Calculated properties

PBE+U predicts that HgCo3Mn4O12 [Im-3] has a maximum site-projected spin moment of 3.770 μB.